When Sc2CBi [P63/mmc] is calculated with r2SCAN+rVV10, the mass density is 6.93 g/cm3, the signed distance to the hull of all other phases (positive above) is -51 meV atom⁻¹, the E$_{coh}$ is 5.48 eV atom⁻¹ and the density of states at the Fermi level is 0.27 per eV per atom.

When the niobium beryllium germanide Nb$_{2}$BeGe [Amm2, no. 38] is calculated with r2SCAN, the mass density is 7.53 g/cm3, the signed distance to the hull of all other phases (positive above) is 23 meV atom⁻¹, the E$_{coh}$ is 5.62 eV atom⁻¹ and the density of states at the Fermi level is 0.23 per eV per atom.

Experiment gives SrHfO3 (Pnma) a density of 7.6 g/cm³ (orthorhombic perovskite). When orthorhombic SrHfO$_{3}$ [Pnma, no. 62] is calculated with r2SCAN, the mass density is 7.65 g/cm3, the signed distance to the hull of all other phases (positive above) is -49 meV atom⁻¹ and the E$_{coh}$ is 7.00 eV atom⁻¹.

When the barium platinum silicide BaPt$_{3}$Si [P4mm, no. 99] is calculated with r2SCAN, the mass density is 12.63 g/cm3, the signed distance to the hull of all other phases (positive above) is 21 meV atom⁻¹, the E$_{coh}$ is 5.65 eV atom⁻¹ and the density of states at the Fermi level is 0.19 per eV per atom.

When YHf$_{3}$BN$_{3}$ [Pm-3m, no. 221] is calculated with r2SCAN, the mass density is 10.99 g/cm3, the signed distance to the hull of all other phases (positive above) is 9 meV atom⁻¹, the E$_{coh}$ is 7.15 eV atom⁻¹ and the density of states at the Fermi level is 0.16 per eV per atom.

We ran r2SCAN on 2H-LiNbS$_{2}$ [P6$_{3}$/mmc, no. 194] and found that its mass density is 4.29 g/cm3, its signed distance to the hull of all other phases (positive above) is -61 meV atom⁻¹ and its E$_{coh}$ is 4.98 eV atom⁻¹.

We ran r2SCAN on the cobalt scandium tungsten oxide CoSc$_{7}$W$_{12}$O$_{48}$ [P1, no. 1] and found that its mass density is 4.59 g/cm3, its signed distance to the hull of all other phases (positive above) is 17 meV atom⁻¹ and its E$_{coh}$ is 6.58 eV atom⁻¹.

We ran r2SCAN on CdSiN2 [Pna21] and found that its mass density is 5.91 g/cm3, its signed distance to the hull of all other phases (positive above) is 17 meV atom⁻¹ and its E$_{coh}$ is 4.55 eV atom⁻¹.

When Ti5Ga3Al [P63/mcm] is calculated with r2SCAN, the mass density is 5.51 g/cm3, the signed distance to the hull of all other phases (positive above) is 43 meV atom⁻¹, the E$_{coh}$ is 4.41 eV atom⁻¹ and the density of states at the Fermi level is 0.62 per eV per atom.

We ran r2SCAN on the scandium zirconium nitride Sc$_{2}$ZrN$_{3}$ [P-3m1, no. 164] and found that its mass density is 5.33 g/cm3, its signed distance to the hull of all other phases (positive above) is 11 meV atom⁻¹, its E$_{coh}$ is 6.82 eV atom⁻¹ and its density of states at the Fermi level is 0.16 per eV per atom.

We ran r2SCAN+rVV10 on Y$_{4}$CN [Imma, no. 74] and found that its mass density is 4.87 g/cm3, its signed distance to the hull of all other phases (positive above) is 41 meV atom⁻¹, its E$_{coh}$ is 5.83 eV atom⁻¹ and its density of states at the Fermi level is 0.58 per eV per atom.

When the mercury zinc selenide HgZn$_{2}$Se$_{3}$ [Cc, no. 9] is calculated with r2SCAN+D4, the mass density is 6.43 g/cm3 and the signed distance to the hull of all other phases (positive above) is 13 meV atom⁻¹.

We ran r2SCAN on CdIn4Sb4Se [Cm] and found that its mass density is 5.56 g/cm3, its signed distance to the hull of all other phases (positive above) is 26 meV atom⁻¹ and its E$_{coh}$ is 2.66 eV atom⁻¹.

We ran r2SCAN on the scandium silver sulfide Sc$_{2}$AgS [Cmcm, no. 63] and found that its mass density is 4.94 g/cm3, its signed distance to the hull of all other phases (positive above) is 45 meV atom⁻¹, its E$_{coh}$ is 4.61 eV atom⁻¹ and its density of states at the Fermi level is 0.51 per eV per atom.

We ran r2SCAN+rVV10 on Mg(IO3)2 [P3] and found that its mass density is 4.96 g/cm3, its signed distance to the hull of all other phases (positive above) is 18 meV atom⁻¹ and its E$_{coh}$ is 3.44 eV atom⁻¹.

We ran HSEsol on TiZn$_{8}$Si$_{7}$Sb$_{16}$ [I-4, no. 82] and found that its mass density is 5.21 g/cm3 and its signed distance to the hull of all other phases (positive above) is 115 meV atom⁻¹.

We ran r2SCAN on CaNiSi$_{2}$O$_{6}$ [C2/c, no. 15] and found that its mass density is 3.82 g/cm3, its signed distance to the hull of all other phases (positive above) is -10 meV atom⁻¹ and its E$_{coh}$ is 6.10 eV atom⁻¹.

We ran r2SCAN on PtGe$_{32}$Si$_{31}$ [P-43m, no. 215] and found that its mass density is 4.12 g/cm3, its signed distance to the hull of all other phases (positive above) is 46 meV atom⁻¹, its E$_{coh}$ is 4.26 eV atom⁻¹ and its density of states at the Fermi level is 0.09 per eV per atom.

When the terbium niobium oxide TbNbO$_{4}$ [C2/c, no. 15] is calculated with r2SCAN, the mass density is 7.04 g/cm3 and the signed distance to the hull of all other phases (positive above) is -120 meV atom⁻¹.

We ran r2SCAN+U on the calcium chromium molybdenum oxide Ca$_{2}$CrMoO$_{6}$ [C2/m, no. 12] and found that its mass density is 4.74 g/cm3 and its signed distance to the hull of all other phases (positive above) is 20 meV atom⁻¹.

We ran r2SCAN on the yttrium scandium oxide Y$_{3}$Sc$_{5}$O$_{12}$ [Ia-3d, no. 230] and found that its mass density is 4.35 g/cm3, its signed distance to the hull of all other phases (positive above) is 112 meV atom⁻¹ and its E$_{coh}$ is 7.08 eV atom⁻¹.

When the calcium zinc hafnium oxide Ca$_{7}$ZnHf$_{12}$O$_{32}$ [Cm, no. 8] is calculated with r2SCAN, the mass density is 6.82 g/cm3, the signed distance to the hull of all other phases (positive above) is 86 meV atom⁻¹ and the E$_{coh}$ is 7.06 eV atom⁻¹.

When dolomite-type SrSn(BO$_{3}$)$_{2}$ is calculated with r2SCAN, the mass density is 4.51 g/cm3, the signed distance to the hull of all other phases (positive above) is -22 meV atom⁻¹ and the E$_{coh}$ is 6.04 eV atom⁻¹.

As measured, GaPO4 (P3121) has a density of 3.57 g/cm³ (α-quartz homeotype, single crystal, 298 K). When α-GaPO$_{4}$ is calculated with r2SCAN, the mass density is 3.56 g/cm3, the signed distance to the hull of all other phases (positive above) is -59 meV atom⁻¹ and the E$_{coh}$ is 5.21 eV atom⁻¹.

We ran r2SCAN on the Ca-Y-Mg compound CaYMg$_{6}$ [Amm2, no. 38] and found that its mass density is 2.20 g/cm3, its signed distance to the hull of all other phases (positive above) is 38 meV atom⁻¹, its E$_{coh}$ is 2.12 eV atom⁻¹ and its density of states at the Fermi level is 0.66 per eV per atom.

When the yttrium ruthenium oxide Y$_{6}$RuO$_{12}$ [R-3, no. 148] is calculated with r2SCAN, the mass density is 5.38 g/cm3, the signed distance to the hull of all other phases (positive above) is 15 meV atom⁻¹ and the E$_{coh}$ is 6.70 eV atom⁻¹.

When HfNi12Ga3 [P4/mmm] is calculated with r2SCAN, the mass density is 9.89 g/cm3, the signed distance to the hull of all other phases (positive above) is 4 meV atom⁻¹, the E$_{coh}$ is 4.75 eV atom⁻¹ and the density of states at the Fermi level is 0.56 per eV per atom.

When the thallium mercury telluride Tl$_{2}$Hg$_{3}$Te$_{4}$ [C2/c, no. 15] is calculated with r2SCAN+rVV10, the mass density is 8.72 g/cm3, the signed distance to the hull of all other phases (positive above) is -18 meV atom⁻¹ and the E$_{coh}$ is 2.12 eV atom⁻¹.

We ran r2SCAN on Mg3Au2Hg [P4/mmm] and found that its mass density is 10.00 g/cm3, its signed distance to the hull of all other phases (positive above) is -2 meV atom⁻¹, its E$_{coh}$ is 2.56 eV atom⁻¹ and its density of states at the Fermi level is 0.26 per eV per atom.

We ran r2SCAN on Pd$_{23}$ZnSb$_{12}$Te$_{12}$ [R3, no. 146] and found that its mass density is 8.93 g/cm3, its signed distance to the hull of all other phases (positive above) is 25 meV atom⁻¹, its E$_{coh}$ is 3.59 eV atom⁻¹ and its density of states at the Fermi level is 0.42 per eV per atom.

We ran r2SCAN+rVV10 on the Hf-Rh-Cu compound HfRhCu$_{2}$ [F-43m, no. 216] and found that its mass density is 11.77 g/cm3, its signed distance to the hull of all other phases (positive above) is 177 meV atom⁻¹, its E$_{coh}$ is 5.50 eV atom⁻¹ and its density of states at the Fermi level is 0.59 per eV per atom.

We ran r2SCAN on Ba5Ti2N6 [P-1] and found that its mass density is 5.51 g/cm3, its signed distance to the hull of all other phases (positive above) is -51 meV atom⁻¹ and its E$_{coh}$ is 4.95 eV atom⁻¹.